{"formula": "gaseous BMe2(Me-amd)", "case": "name: (N,N'-dimethylacetamidinato)dimethylborane", "xc": "G0W0@ωB97X-D3(BJ)//ωB97X-D3(BJ)", "binding energy of the occupied level numbered 7 from the HOMO, degenerate sets counted once [eV]": 13.0, "binding energy of the occupied level numbered 8 from the HOMO, degenerate sets counted once [eV]": 13.4, "binding energy of the occupied level numbered 9 from the HOMO, degenerate sets counted once [eV]": 13.9, "binding energy of the occupied level numbered 10 from the HOMO, degenerate sets counted once [eV]": 14.1, "binding energy of the occupied level numbered 11 from the HOMO, degenerate sets counted once [eV]": 14.5, "binding energy of the occupied level numbered 12 from the HOMO, degenerate sets counted once [eV]": 14.9}
{"formula": "monoclinic HfO2", "sg": "P21/c", "case": "Ti on Hf's site next to Y on Hf's site, charge -1", "xc": "DFT-r2SCAN", "q_Bader(O) for one atom 3.1 Å from the defect center [e]": -1.32, "q_Bader(O) for one atom 3.2 Å from the defect center [e]": -1.33, "q_Bader(O) for one atom 3.6 Å from the defect center [e]": -1.33, "q_Bader(O) for one atom 3.8 Å from the defect center [e]": -1.36, "avg. Bader charge (2 O sites, 4.1 Å from defect center) [e]": -1.35, "q_Bader(Hf) for one atom 4.2 Å from the defect center [e]": 2.63}
{"formula": "bixbyite In₂O₃", "case": "Mg_In-Si_In complex, charge +1, spin 1/2, on the In site with 6 O at a mean 2.18 Å and the In site with 6 O at a mean 2.19 Å, about C1 symmetry, nucleus: O with 1 Si at 1.68 Å and 1 In at 2.34 Å, 2.62 Å from the atom with the most spin", "xc": "DFT-HSE06", "remark": "a lower, rearranged state exists", "p contribution to the site's PAW-sphere spin magnetisation [electrons]": 0.056}
{"formula": "AlSb", "sg": "F4̄3m", "case": "antimony replacing aluminum at the intrinsic stacking fault on the (111) plane, charge state 0", "xc": "r²SCAN (VASP)", "ΔV_rel at a site remote from the fault plane [Å3]": 19.6}
{"formula": "substrate-free Hf₀.₅Zr₀.₅O₂ film 6 cation layers thick, cut parallel to the (101) plane of the tetragonal P42/nmc crystal", "case": "indexed on a 3.6 × 3.6 × 5.2 Å cell, Hf and Zr in alternate planes, with 2 H2O taken up on each face, doped with 2 Y for Hf and 1 O vacancy per 45 Å² cell, dopants in the outermost cation layer at the face with the higher vacuum level before doping", "xc": "r²SCAN on r²SCAN+rVV10 geometries", "remark": "the same calculation in r2SCAN+rVV10 missed its lab check", "yttrium segregation energy with respect to the slab center (negative values favor segregation) [eV per Y]": -0.403}
{"formula": "GaAs (F-43m) at a substitutional Al doping level of 3.4×10²⁰ cm⁻³ (Ga-site dopant fraction x = 1.56%)", "case": "periodic charge-neutral doping, pristine r2SCAN lattice constants, SOC not included", "xc": "LAK on r²SCAN geometries", "remark": "not checked against measurements", "conduction band velocity normalized to the undoped band's at the level one electron per dopant would reach (corrected for the dopant array's band folding)": 1, "spectral weight of the unfolded conduction band at the level corresponding to one electron per dopant [%]": 99, "Al character of the conduction band at the Fermi level corresponding to one electron per dopant [%]": 0.3, "percentage contribution of the replaced atom to the undoped conduction band, at the level it would fill to if each dopant gave one electron [%]": 0.9}
{"formula": "AlN(10-10), with one NH2 on each top Al and one H on each top N", "case": "band of the Hf-N stretch of NH2 bonded to Hf (mixed with the antisymmetric Al-N stretch of NH bonded to three Al; one mode per cell) at the reacting site before the step N-H* + N-Hf(NH2)3* → (N)2Hf(NH2)2* + NH3 (earlier: HfCl4 binds at N-H and loses Cl as HCl, then NH3 replaces the grafted group's Cl with NH2, releasing HCl (three times)), 0.9 nm² cell", "xc": "rev-vdW-DF2", "bond length averaged over the stretching bonds [angstrom]": 2.098}
{"formula": "amorphous InGaZnO_x (In/Ga/Zn molar ratio 2/1/3)", "case": "O atom (bonded to 1 In and 4 Zn; to 4 Zn without the defect; 3.24 Å from the defect) at interstitial H (charge +1; as a hydroxyl; nearest metals Zn at 2.4 Å, Zn at 2.5 Å, In at 2.5 Å, Ga at 2.7 Å and In at 2.7 Å)", "xc": "LAK on r²SCAN geometries", "remark": "such values missed their lab check; a learned potential made the glass; includes a lasting rearrangement of the glass; the sign means little, as η is near 1", "¹⁷O quadrupole coupling constant (C_Q) [MHz]": 2.62}